First-principles data

Within DFT (r2SCAN), a Zn atom (bonded to 4 O; 3.00 Å from the defect) at an O vacancy holding one H (charge +1; as H on metal; the missing O was bonded to 3 In; nearest metals In at 2.0 Å, In at 2.1 Å, In at 2.3 Å, Zn at 3.1 Å and In at 3.1 Å) in InGaZnO4 with an amorphous structure (remark: not checked against measurements; a learned potential made the glass; without the cell's charged background, about 0.2 eV higher per unit of positive charge; with the core hole its sign may differ) is found to have an initial-state chemical shift of the Zn 1s binding energy from its mean in the defect-free film of 0.22 eV and an initial-state zinc 1s core-electron binding energy minus that of the same atom without the defect of 0.14 eV.

Within r²SCAN+rVV10, SiF4 adsorbed on bare monoclinic HfO2(-111) (coverage 0.76 per nm², intact) (remark: not checked against measurements; at best metastable, as a reacted form is lower in r2SCAN+rVV10) is found to have an adsorbate binding energy Eb (more negative = stronger binding) of -2.07 eV.

Within PBEsol ΔSCF on HSE06 geometries, a Ga atom (bonded to 3 O at 1.81 to 1.90 Å and 1 N at 2.03 Å; 5.4 Å from the defect's centre; 1.2 Å into the amorphous SiO2 from the interface at the N face (000-1) of GaN) at interstitial H (charge +1; 2.4 Å into the amorphous SiO2 from the interface at the N face (000-1) of GaN) in a stack of GaN/SiO2 heterostructure formed on the polar surfaces of GaN (remark: atoms' shifts narrowly missed their lab check; one small model of the interface) is found to have an EB(Ga 2p, with defect) − EB(Ga 2p, same atom without defect) of 0.39 eV, a Ga 2p chemical shift due to initial-state effects, relative to the same atom in the defect-free system of 0.41 eV and a contribution of final-state screening to the gallium 2p XPS shift compared with the same atom without the defect of -0.02 eV.

a proton bound to O at the 180° domain wall on (100) in polar orthorhombic (Pca21) ZrO2 (with the tetragonal pattern kept and the polar layers in register, charge +1, defect at (0.25, 0.75, 0.25) of the non-polar parent's cell, 3-fold O site, one defect per 51 Å² of wall, wall moving with oxygen staying in its cation tetrahedron) was studied in HSE06 on r²SCAN+rVV10 geometries (remark: not checked against measurements; the fixed cell favours places midway through a step; depends on the cell's width; a lower path may be missing; uncorrected for its images' field, which can attract the wall), where its activation energy of the single wall step that crosses the defect, taken in the easier direction equals 0.543 eV, its Ea for the wall step through the defect, harder direction equals 0.675 eV, its highest overall energy barrier for domain-wall motion past the defect in the easier direction equals 0.707 eV and its ΔE_barrier for the DW to pass the defect, overall, harder direction equals 0.715 eV.

3C-SiC (space group F-43m) doped with 3.0×10²¹ cm⁻³ Sb occupying 6.25% of the C sites (periodically repeated neutral dopants, lattice constants fixed at the undoped r2SCAN values, no SOC) was studied in DFT (r2SCAN) (remark: the same calculation in HSE06 missed its lab check), where its rigid-band conductivity effective mass of the pure host at the same free-electron density equals 0.413 m_0 and its rigid-band unscreened plasma energy of the pristine host at equal electron density equals 3.18 eV.

Within r²SCAN+rVV10, F-substituted GaN(0001) (5.7 NH2 replaced per nm², top Ga initially 75% NH2-capped and 25% NH3-capped) (1.05 nm^2 surface supercell) (remark: from a provisional projection; the polar slab has an unscreened field) is found to have an average Ga-N back-bond ICOHP before surface modification (bonds that stay intact, surface Ga that receives 1 added F) of -5.63 eV and a post-modification mean ICOHP of surviving back bonds to N at surface Ga bonded to 1 added F of -5.79 eV.

V_O defect in the interface region of a-HfO2 on a-InGa3Zn2O8 (0.1 Å deep in a-HfO2, measured from interface 2) was studied in hybrid DFT (HSE06) (remark: one site in one model; one charge is only metastable; the defect moves or rebonds away from this site; a lower structure may be missing; this method missed its lab check), where its thermodynamic transition level ε(+2/+1) relative to the valence band maximum of amorphous InGa3Zn2O8 equals 4.42 eV and its thermodynamic transition level ε(+2/0) relative to the valence band maximum of amorphous InGa3Zn2O8 equals 3.50 eV.

Within r²SCAN-D4//ωB97X-D3(BJ), the gas-phase dissociation PO(OMe) → P(OMe) + O (remark: not checked against measurements) is found to have a bond strength (BDE, 0 K) of 7.01 eV.

Within PBE0-D3(BJ), the gas-phase reaction SiH3(vinyl) → SiH4 + C2H2 is found to have a modulus of the imaginary harmonic frequency of the transition structure of 892 cm^-1, a length of the C-H bond being cleaved at the first-order saddle point of 1.432 Å, a length of the Si-C bond being cleaved at the first-order saddle point of 2.425 Å and a Si-H distance of the forming bond at the TS of 1.583 Å.

the first transition state in the aqueous cleavage of the Y-O bond of Y(OH)2(H2O)-OSi(OH)3 (a cluster model of a silicate of Y) by H3PO4 (3 further explicit waters, etchant at 1 mol/L, a path on which the metal first binds the new group; at this point: Y-O forms) was studied in B3LYP-D4/C-PCM, where its Y–O distance to the leaving group equals 2.134 Å, its imaginary frequency magnitude equals 82 cm^-1, its length of the forming Y–O bond equals 3.110 Å and its angle between the forming bond and the leaving-group bond equals 85 °.

a single F atom adsorbed on Al(111) was studied in r²SCAN+rVV10 (remark: this method missed its lab check on barriers), where its Ed (hopping, easiest direction) equals 0.234 eV.

CH3CH2CH3* → CH3CHCH3* + H* on Co/Si-terminated CoSi(100) was studied in RPBE//rev-vdW-DF2 (remark: not checked against measurements), where its reaction energy relative to isolated adsorbed species, without coadsorbate interactions equals 0.54 eV.

the B + Ne system (two neutral atoms in free space) (zero of energy at infinitely separated atoms, lowest electronic state obtained) was studied in scalar-relativistic r²SCAN (remark: not checked against measurements), where its pair potential V(r) at r = 0.6 Å equals 87.49 eV, its pair potential V(r) at r = 0.7 Å equals 48.69 eV, its pair potential V(r) at r = 0.8 Å equals 27.80 eV, its pair potential V(r) at r = 0.9 Å equals 16.43 eV, its pair potential V(r) at r = 1 Å equals 10.14 eV and its pair potential V(r) at r = 1.1 Å equals 6.580 eV.

The reaction C6H6N* + H* → aniline at a full inhibitor layer of aniline (bound by aniline + OH* → C6H6N* + H2O; 2.7 per nm²) on amorphous MoO3 with 4.1 OH/nm² (model of the native oxide on Mo) (simulation cell cross-section 1.46 nm²) was studied in transition-state theory on optB88-vdW//r²SCAN+rVV10 (remark: r2SCAN+rVV10 missed its lab check on layers' densities and losses; a structure isn't fully relaxed; from a constrained structure, not a true saddle; one patch of a glass that a learned potential made; the loss may only thin the layer; with estimated vibrations), where its log10 of the site-normalised net rate (s⁻¹) at 150 °C, parallel reactions not considered equals 5.7, its log10 of the site-normalised net rate (s⁻¹) at 250 °C, parallel reactions not considered equals 7.2, its log10 of the site-normalised net rate (s⁻¹) at 350 °C, parallel reactions not considered equals 8.2 and its log10 of the site-normalised net rate (s⁻¹) at 450 °C, parallel reactions not considered equals 8.9.

Within r²SCAN+rVV10, a Zr atom (bonded to 4 N, and to O of the surface) of intact adsorbed Zr(NEtMe)4 on hydroxylated α-Al2O3 (0001) facet with bridge-bonded OH at a surface concentration of 15.3/nm² (coverage = 0.73/nm2) is found to have a minimum Zr–N bond length of 2.08 Å, a length of the longest zirconium–nitrogen bond of 2.13 Å, a distance from adsorbate Zr to the bonded surface O atom of 2.70 Å and a Δz above the uppermost heavy atom of the adsorbate-free surface of 2.8 Å.

A C atom (in C4H11NSi; bonded to 3 H and Si; one of 2 alike) of the adsorbed product of the step O-SiMe2(NMe2)* + H → O-SiMe2(NMeCH2)* + H2 (earlier: SiMe2(NMe2)2 binds at O-H and loses NMe2 as HNMe2) on SiO2(101) (α-cristobalite, single SiOH: 4.9 nm⁻²) (coverage = 0.61/nm2) was studied in HSE06 ΔSCF on r²SCAN+rVV10 geometries (remark: its lab check passed, but had no case like this; the product may have lower forms), where its C 1s core-electron binding energy (CEBE) from the adsorbate-free substrate's vacuum level on a scale anchored to one measured line equals 289.97 eV.

Within RPBE on rescaled r²SCAN geometries, cleavage through a sheet of Zn on Cu sites in the (111) plane of Cu [Fm-3m] (4.52 Zn per nm² or 1 per 4 primitive cells of the plane, neutral cell, cut between atomic planes 2.06 Å apart) (remark: the same calculation in r2SCAN missed its lab check) is found to have a change in relaxed cleavage energy per zinc atom (energy of segregation from the crystal to the cleaved surface, negative means embrittlement) of -0.22 eV and a relative change in relaxed W_sep vs. the pure crystal of -6.8 %.

Within HSE06-D3(BJ), the band of the symmetric C-H stretch of CH3 bonded to Si (2 modes per cell) at the reacting site after the step N-H* + SiMe3Cl → N-SiMe2Cl* + CH4 on β-Si3N4(0001) with 6.0 NH2 and 6.0 NH per nm² (1.5 nm² cell) (remark: such values missed their lab check in r2SCAN+rVV10; the product may have lower forms) is found to have an intensity-weighted average harmonic wavenumber of 3043 cm^-1.

the reaction MoHCp2* → MoH(Cp)* + (Cp)* on Mo(111) was studied in rev-vdW-DF2 (remark: this method puts whole depositions too far uphill), where its reaction energy relative to isolated adsorbed species, without coadsorbate interactions equals -0.66 eV.

Within DFT (r2SCAN), Ca-Ti co-doped wurtzite AlN with 12.5% Ca and 12.5% Ti on the cation sites (σ = 0, Al36Ca6Ti6N48 SQS (one configuration), lowest path found for P reversal of 48 f.u., no constraint on the path) (remark: not checked against measurements) is found to have a polarisation switching barrier of 55.9 meV per formula unit.

Within DFT (r2SCAN), an extra Ga atom in organosilicate glass (SiCOH) with one methyl group to three Si (q = +1, ensemble mean over amorphous models, lowest-energy site in each) (remark: the glass is a bond-switching model) is found to have a net atomic charge of Ga from Bader analysis of 0.85 e and a total magnetisation of 0 μ_B.

Zr-site Rh (Rh_Zr) in baddeleyite (zirconium oxide) (N↑ − N↓ equivalent to 2 μB at q = +1 and 1 μB at q = 0) was studied in DD-r²SCAN, where its mass-weighted lattice relaxation ΔQ between the +1 and 0 charge states equals 2.07 amu^½ Å and its largest atom displacement on changing charge state, +1/0 equals 0.18 Å.

Within DFT (r2SCAN), an O atom (bonded to 2 In and 2 Zn; 2.86 Å from the defect) at an O vacancy holding two H (charge 0; as two H on metals; the missing O was bonded to 1 In and 3 Zn; nearest metals Zn at 1.8 Å, In at 2.1 Å, Zn at 2.1 Å, Zn at 2.6 Å and Zn at 3.5 Å) in amorphous multicomponent oxide with In, Ga and Zn cations in a mole ratio of 1:1:2 (remark: such values missed their lab check; a learned potential made the glass) is found to have an electric quadrupole coupling constant C_Q of the O-17 nucleus of -3.05 MHz and a quadrupolar asymmetry parameter ηQ of 0.69.

Within LAK on r²SCAN geometries, the O atom (of those within 4 Å) whose 1s level changes most at an O vacancy holding one H (charge +1) in amorphous In-Ga oxide (In:Ga = 2:1) (remark: such values missed their lab check; a learned potential made the glass; some sites include a lasting rearrangement of the glass) is found to have a site-averaged magnitude of C_Q for ¹⁷O (5 sites) of 3.79 MHz, a min abs(C_Q) of ¹⁷O over 5 sites of 2.69 MHz, an unsigned ¹⁷O QCC (C_Q), max. over 5 sites of 4.81 MHz and a 1σ scatter of absolute ¹⁷O C_Q values over 5 sites of 1.02 MHz.

the gas-phase EI fragmentation CH2FCl + e⁻ → [CH2F]⁺ + Cl + 2e⁻ was studied in CCSD(T)//ωB97X-D3(BJ), where its thermodynamic threshold (T = 0 K) equals 12.56 eV.

SiF adlayer on the Ru/Si-terminated RuSi(110) surface (CsCl structure) (cell cross-section 0.97 nm^2) was studied in rev-vdW-DF2 (remark: not checked against measurements; the surface itself rearranges), where its average formation energy ΔE_form per adsorbed species at 9.3 adsorbates/nm², with gaseous HF, SiH4 and H2 as references equals -1.60 eV, its average formation energy ΔE_form per adsorbed species at 10.3 adsorbates/nm², with gaseous HF, SiH4 and H2 as references equals -1.55 eV and its average formation energy ΔE_form per adsorbed species at 12.3 adsorbates/nm², with gaseous HF, SiH4 and H2 as references equals -1.35 eV.

the gas-phase EI fragmentation NiF(OH) + e⁻ → [Ni(OH)]⁺ + F + 2e⁻ was studied in B2GP-PLYP-D3(BJ)//ωB97X-D3(BJ) (remark: not checked against measurements), where its thermodynamic threshold (T = 0 K) equals 13.53 eV.

Within ωB97M-V/C-PCM//B3LYP-D4, the aqueous cleavage of the Si-N bond of Si(OH)3-NH2 (a cluster model of silicon nitride) by NH2OH (by its O) (3 further explicit waters, etchant at 1 mol/L, associative path) (remark: this method missed its lab check; in ωB97M-V/SMD it lies below a neighboring minimum, so is no barrier from that side) is found to have a Gibbs free energy of the second transition state (H transfer) relative to the separated reactants at 25 °C of 32.0 kJ mol⁻¹.

An O atom (bonded to 3 In and 1 Zn; 2.70 Å from the defect) at interstitial H (charge -1; as H on metal; nearest metals Zn at 1.8 Å, In at 1.8 Å, Ga at 2.3 Å, Zn at 2.6 Å and In at 3.5 Å) in amorphous multicomponent oxide with In, Ga and Zn cations in a mole ratio of 3:1:2 was studied in DFT (r2SCAN) (remark: such values missed their lab check; a learned potential made the glass; usually not the lowest form at this charge), where its electric quadrupole coupling constant C_Q of the O-17 nucleus equals -1.94 MHz and its quadrupolar asymmetry parameter ηQ equals 0.28.

Within DFT (r2SCAN), the H-vacancy pair (H_i–v_O) in B4 zinc monoxide (charge state +1, C_3v symmetry) (remark: the H fills the vacancy) is found to have a mean bond length d_H–Zn from the defect H to its 3 nearest Zn atoms (72-atom host supercell, 1×1×1 k-mesh) of 1.914 Å and a total spin moment m_spin of 0 μ_B.

Within HSE06-D3(BJ)//r²SCAN+rVV10, a neutral Pb atom on Si's site in −3.0% biaxially strained Si(001)-2×1 with H termination (slab area 2.22 nm² per cell) (remark: its k-points omit Γ, so the gap may be too wide) is found to have a calculated gap of the thin slab with its surface states (with Pb in the sixth atomic layer) of 1.49 eV, a highest occupied level of the slab (with Pb in the sixth atomic layer, relative to vacuum) of -5.06 eV, a lowest unoccupied level of the slab (with Pb in the sixth atomic layer, relative to vacuum) of -3.57 eV, a calculated gap of the thin slab with its surface states (with Pb in the ninth atomic layer) of 1.48 eV, a highest occupied level of the slab (with Pb in the ninth atomic layer, relative to vacuum) of -5.04 eV and a lowest unoccupied level of the slab (with Pb in the ninth atomic layer, relative to vacuum) of -3.56 eV.

the dissociation of adsorbed Si3H8 into adsorbed SiH3SiH2 and SiH3 on Ni/Si-terminated NiSi(010) (lattice parameters b < a < c) was studied in harmonic transition-state theory on optB88-vdW//rev-vdW-DF2 (remark: the same calculation in rev-vdW-DF2 missed its lab check on barriers), where its reactive sticking coefficient at 300 °C (log10) equals -0.8.